- Sn on Zn's site near the interface of amorphous Al2O3 on ZnO(11-20), 2.3 Å into the ZnO from interface 1: TASK (remark: one site in one model; a metastable level in HSE06; the same calculation in HSE06 missed its lab check) trap energy E<sub>T</sub> − E<sub>V</sub> for the +2/+1 transition, with respect to the ZnO valence band 2.05 eV, trap energy E<sub>T</sub> − E<sub>V</sub> for the +1/0 transition, with respect to the ZnO valence band 1.59 eV